Computed values

When an Al atom (bonded to 4 O at 1.78 to 1.91 Å and 1 Al at 2.75 Å; 1.8 Å from the defect's centre; 4.0 Å into the amorphous Al2O3 from the interface) at an O vacancy (charge 0; 2.6 Å into the amorphous Al2O3 from the interface) in a stack of amorphous Al2O3 on β-Ga2O3(-201) is calculated with r2SCAN ΔSCF on HSE06 geometries (remark: atoms' shifts narrowly missed their lab check; one small model of the interface; the glass has partly ordered; the frozen core made Al's shifts 12% off in test molecules), the core-level Al 2p binding-energy shift (relative to the same atom without the defect) is -0.31 eV. When an Al atom (bonded to 3 O at 1.75 to 1.78 Å and 1 N at 1.84 Å; bonded to the added N; 1.7 Å into the amorphous Al2O3 from the interface) at an O vacancy with 2 N in place of 2 O beside it (charge +2; 0.6 Å into the amorphous Al2O3 from the interface) in a stack of amorphous Al2O3 on amorphous InGaZnO4 is calculated with HSE06 ΔSCF (remark: atoms' shifts narrowly missed their lab check; one small model of the interface; includes a wider rearrangement of the stack; an unsure alignment; atoms move off their sites; the frozen core made Al's shifts 12% off in test molecules), the core-level Al 2p binding-energy shift (relative to the mean line inside the amorphous Al2O3 without the defect) is -0.09 eV. When a complex of substitutional aluminum on the yttrium site and substitutional zirconium on the yttrium site (Al(Y)–Zr(Y)) in C-type yttria (charge -1, on the Y site with 6 O at 2.25 to 2.33 Å, atom: Al with 3 O at 1.82 to 1.86 Å and 2 Y at 2.98 to 2.99 Å, part of the defect) is calculated with HSE06 ΔSCF on r2SCAN geometries (remark: such values missed their lab check, which had only other elements), the core-level Al 2p binding-energy shift (relative to Al on Y's site at charge 0) is -1.59 eV. We ran HSE06 ΔSCF on r2SCAN geometries on a complex of a substitutional aluminum impurity and a substitutional magnesium impurity (Al(C)–Mg(C)) in cubic diamond (carbon) (charge -1, atom: Al with 6 C at 1.87 to 2.27 Å and 1 Mg at 2.19 Å, part of the defect) (remark: such values missed their lab check, which had only other elements; one k-point can split like atoms by about 0.3 eV) and found that its core-level Al 2p binding-energy shift (relative to Al on C's site at charge -1) is 1.06 eV. We ran PBEsol ΔSCF on HSE06 geometries on an Al atom (bonded to 2 H at 1.75 to 1.87 Å and 4 O at 1.84 to 1.91 Å; bonded to the added H; 0.3 Å into the amorphous Al2O3 from the interface) at an O vacancy with added 2 H (charge 0; 1.3 Å into the amorphous Al2O3 from the interface) in a stack of amorphous SiO2 with an amorphous Al2O3 overlayer (remark: atoms' shifts narrowly missed their lab check; one small model of the interface; the frozen core made Al's shifts 12% off in test molecules) and found that its core-level Al 2p binding-energy shift (relative to the same atom without the defect) is -0.04 eV, its initial-state part of the Al 2p shift (relative to the same atom without the defect) is 0.22 eV and its final-state (screening) part of the Al 2p shift (relative to the same atom without the defect) is -0.26 eV. We ran r2SCAN ΔSCF on an Al atom (bonded to 1 C at 2.17 Å, 5 Ti at 2.90 to 3.06 Å and 1 Hf at 3.33 Å; bonded to the added C; in the electrode's outer plane) at C on O's site (0.4 Å outside the electrode's outer plane) in a stack of Ti3AlC(001)–amorphous HfO2–Ti3AlC(001) junction (remark: atoms' shifts narrowly missed their lab check; one small model of the interface; includes a wider rearrangement of the stack; atoms move off their sites; the stack's own moments are left out; the frozen core made Al's shifts 12% off in test molecules) and found that its core-level Al 2p binding-energy shift (relative to the mean line inside the electrode without the defect) is 0.45 eV. We ran PBEsol ΔSCF on r2SCAN geometries on an Al atom (bonded to 5 O at 1.81 to 1.95 Å; bonded to the added O; 3.0 Å into the amorphous Al2O3 from the electrode's outer plane) at interstitial O (1.3 Å outside the electrode's outer plane) in a stack of W(110)/a-Al2O3/W(110) stack with 6.2 extra O atoms per nm² (remark: atoms' shifts narrowly missed their lab check; one small model of the interface; the stack has a lower, rebuilt form; the shift's zero is unsure by a few tenths of an eV; the frozen core made Al's shifts 12% off in test molecules) and found that its core-level Al 2p binding-energy shift (relative to the mean line 3 to 5.5 Å from the metal in the amorphous Al2O3 without the defect) is 0.00 eV, its initial-state part of the Al 2p shift (relative to the mean line 3 to 5.5 Å from the metal in the amorphous Al2O3 without the defect) is 0.05 eV and its final-state (screening) part of the Al 2p shift (relative to the mean line 3 to 5.5 Å from the metal in the amorphous Al2O3 without the defect) is -0.05 eV. We ran r2SCAN ΔSCF on HSE06 geometries on an Al atom (bonded to 5 O at 1.79 to 2.05 Å; 2.1 Å from the defect's centre; 2.0 Å into the amorphous Al2O3 from the interface) at an O vacancy (charge +2; 2.8 Å into the amorphous Al2O3 from the interface) in a stack of Al2O3 on Si(001) (remark: atoms' shifts narrowly missed their lab check; one small model of the interface; includes a wider rearrangement of the stack; a final state kept from drawing electrons into an empty level; the frozen core made Al's shifts 12% off in test molecules) and found that its core-level Al 2p binding-energy shift (relative to the same atom without the defect) is 1.25 eV. When an Al atom (bonded to 3 N at 1.89 to 1.95 Å; 1.8 Å from the defect's centre; 5.8 Å into the Al0.25Ga0.75N from the interface at the metal face (0001) of Al0.25Ga0.75N) at an N vacancy (charge 0; spin moment 1 μB; 5.8 Å into the Al0.25Ga0.75N from the interface at the N face (000-1) of Al0.25Ga0.75N) in a stack of Si3N4 on polar-face Al0.25Ga0.75N is calculated with r2SCAN ΔSCF on HSE06 geometries (remark: atoms' shifts narrowly missed their lab check; one small model of the interface; the mean of any spin-split line; the frozen core made Al's shifts 12% off in test molecules), the core-level Al 2p binding-energy shift (relative to the same atom without the defect) is -0.06 eV. We ran HSE06 ΔSCF on r2SCAN geometries on Al on Ti's site next to interstitial H in rutile TiO2 in P42/mnm (charge 0, atom: Al with 6 O at 1.87 to 1.96 Å, part of the defect) (remark: such values missed their lab check, which had only other elements) and found that its core-level Al 2p binding-energy shift (relative to Al on Ti's site at charge -1) is 0.08 eV. We ran PBEsol ΔSCF on r2SCAN geometries on an Al atom (bonded to 4 O at 1.83 to 2.01 Å and 2 Mo at 2.80 to 3.14 Å; 2.4 Å into the amorphous Al2O3 from the electrode's outer plane) in a stack of amorphous Al2O3 MIM capacitor with Mo(110) electrodes (remark: atoms' shifts narrowly missed their lab check; one small model of the interface; the stack has a lower, rebuilt form; the shift's zero is unsure by a few tenths of an eV; the frozen core made Al's shifts 12% off in test molecules) and found that its core-level Al 2p binding-energy shift (relative to the mean line 3 to 5.5 Å from the metal in the amorphous Al2O3) is -1.00 eV, its initial-state part of the Al 2p shift (relative to the mean line 3 to 5.5 Å from the metal in the amorphous Al2O3) is -0.06 eV and its final-state (screening) part of the Al 2p shift (relative to the mean line 3 to 5.5 Å from the metal in the amorphous Al2O3) is -0.94 eV. When an Al atom (bonded to 3 O at 1.70 to 1.80 Å and 1 In at 2.79 Å; 1.9 Å from the defect's centre; 2.6 Å into the amorphous Al2O3 from the interface) at an O vacancy (charge 0; 0.8 Å into the amorphous Al2O3 from the interface) in a stack of Al2O3 on cation-terminated In0.5Ga0.5As(001) is calculated with PBEsol ΔSCF on HSE06 geometries (remark: atoms' shifts narrowly missed their lab check; one small model of the interface; the alloy is an ordered stand-in; atoms move off their sites; the frozen core made Al's shifts 12% off in test molecules), the core-level Al 2p binding-energy shift (relative to the same atom without the defect) is -0.54 eV, the initial-state part of the Al 2p shift (relative to the same atom without the defect) is 0.21 eV and the final-state (screening) part of the Al 2p shift (relative to the same atom without the defect) is -0.75 eV.